DFT results

Fe13Ir3 [Pm-3m] was studied in r²SCAN, where its calculated density equals 10.86 g/cc, its energy relative to the most stable decomposition products equals 0 meV/atom, its E_coh equals 5.26 eV atom⁻¹ and its density of states at the Fermi level equals 0.36 per eV per atom.

orthorhombic Zr4SiN2 [Cmcm] was studied in r²SCAN, where its electrical resistivity of a square nanowire 8 nm wide at room temperature (r2SCAN, with any SOC correction) equals 56.5 micro-ohm cm, its Drude momentum relaxation time of electrons at room temperature in r2SCAN, with any spin-orbit coupling correction included equals 8.7 fs, its electrical resistivity due to phonon scattering at 77 K in the Ziman approximation, using r2SCAN with any correction for spin-orbit interaction equals 7.38 micro-ohm cm, its plasma frequency (r2SCAN, with any SOC correction) equals 2.88 eV, its phonon-limited TCR at room temperature (r2SCAN, including any SOC correction) equals 0.407 % per K and its electrical resistivity anisotropy ratio (max/min) equals 2.80.

Within r²SCAN, monoclinic NbZr2C2 [C2/m] is found to have an electrical resistivity due to phonon scattering at room temperature in the direction of highest conductivity (r²SCAN plus any spin-orbit coupling correction) of 32.48 micro-ohm cm.

Ag2W2O7 [P-1] was studied in HSE, where its calculated electronic band gap equals 3.69 eV.

1T-zirconium disulfide [P-3m1] was studied in PBEsol, with the gap widened to HSE06's, where its electronic dielectric constant with a scissor shift to the HSE06 band gap equals 8.2 and its static dielectric constant with the band gap corrected to the HSE06 value equals 37.3.

The (331) face of zinc-blende gallium nitride [F-43m] was studied in r²SCAN (remark: may be polar), where its γ_surf equals 2.64 J/m².

Within an optimally tuned hybrid with spin-orbit coupling, tetragonal ordered BeGe0.5Si0.5P2 [I-4] is found to have a calculated electronic band gap of 1.63 eV.

cubic WZnSrBaO6 [F-43m] was studied in HSE, where its volume per atom equals 13.0 Å³ per atom.

hexagonal Y3LaSe4 [P63/mmc] was studied in r²SCAN, where its room-temperature resistivity equals 69.8 micro-ohm cm.

MgZnS2 [Pna21] was studied in HISS, where its HISS-predicted energy gap equals 4.64 eV and its calculated E_g^dir − E_g (HISS) equals 0.00 eV.

rhombohedral Si5Se6 [R-3m] (no spin) was studied in r2SCAN+D4, where its formation energy from the elements equals -0.05 eV atom⁻¹.

Within r²SCAN, tetragonal CuZrMg2 [I4/mmm] is found to have a formation energy from the elements of -0.08 eV atom⁻¹.

antiperovskite Ca3GeN (wavelength: 633, thickness: 10) was studied in PBEsol, from the optical spectrum, where its free-carrier plasma energy equals 2.86 eV.

Within r²SCAN, orthorhombic Pd6Nd3Sb5 [Pmmn] is found to have a calculated density of 9.13 g/cc, an energy relative to the most stable decomposition products of -5 meV/atom and a density of states at the Fermi level of 0.42 per eV per atom.

Within r²SCAN, the (103) face of tetragonal Cu2NdGe2 [I4/mmm] is found to have a work function of 4.02 eV.

Within r²SCAN, tetragonal ZnBeSi2P4 [I-4] is found to have a volume per atom of 17.8 Å³ per atom.

tetragonal Al5AgTe8 [P-42m] was studied in r2SCAN+rVV10, where its calculated electronic band gap equals 1.27 eV.

Within r2SCAN+rVV10, the (101) face of tetragonal Zn2LaPN4 [I-42m] is found to have a γ_surf of 1.82 J/m².

Within r²SCAN, orthorhombic Zn2HgTe3 [Imm2] (temperature: 300) is found to have a LTC in the direction of easiest heat flow at room temperature from the phonon Boltzmann equation at the r2SCAN level of 2.60 W/(m·K), a direction-averaged phonon thermal conductivity of the isotopically pure crystal at room temperature from the Boltzmann transport equation with r2SCAN of 2.25 W/(m·K), a fractional four-phonon contribution to the inverse lifetime of heat-carrying phonons at room temperature from Boltzmann transport theory at the r2SCAN level of 25.6 %, a mean free path above which phonons carry half of the heat at room temperature (Boltzmann transport, r²SCAN) of 90.9 nm, an a-axis lattice thermal conductivity at room temperature (r2SCAN, phonon BTE) of 2.01 W/(m·K) and a lattice contribution to the thermal conductivity along b at room temperature (Boltzmann transport, r2SCAN meta-GGA) of 2.60 W/(m·K).

orthorhombic In2Sr3P4 [Pnnm] (temperature: 600, carriers: holes, doping: 19) was studied in r²SCAN, where its AMSET hole mobility along the second-best axis at 600 K equals 10 cm² V⁻¹ s⁻¹, its POP share of the total hole scattering rate at 600 K (pure crystal) equals 97 %, its intrinsic hole–polar-phonon scattering rate at 600 K equals 181.4 per ps, its μ_h (p = 10¹⁹ cm⁻³, 600 K, AMSET) equals 12 cm² V⁻¹ s⁻¹, its AMSET electrical conductivity at 600 K for a hole concentration of 10¹⁹ cm⁻³ equals 20 S/cm and its maximum p-type power factor along the best axis at 600 K from AMSET equals 9.0 μW/(cm K²).

Within HSE, B4 magnesium oxide is found to have a formation energy from the elements of -2.71 eV atom⁻¹. Experimentally, MgO (NaCl type, Fm-3m) has a formation enthalpy of -601.7 kJ/mol (298 K).

tetragonal AgRb5I4 [I4/mmm] was studied in r2SCAN's bands fitted to HSE06's (with spin-orbit coupling), where its E_g of the adopted band structure in HSE06 with spin-orbit interaction equals 2.19 eV.

triclinic MoScO4 [P-1] was studied in an independent-particle absorption spectrum (r2SCAN, shifted to HSE06's gap), where its calculated energy of the absorption threshold above the fundamental gap equals 0.01 eV, its 589 nm birefringence equals 1.017 and its index of refraction at 589 nm equals 2.99.

orthorhombic AuSr2N [Cmcm] was studied in G0W0@r2SCAN, where its hot-electron lifetime at 2 eV (G0W0) equals 7.8 fs, its electron IMFP at 2 eV (G0W0) equals 2.5 nm, its electron IMFP at 5 eV (G0W0) equals 0.9 nm, its hot-hole lifetime at 2 eV (G0W0) equals 1.5 fs and its hole IMFP at 2 eV (G0W0) equals 0.45 nm.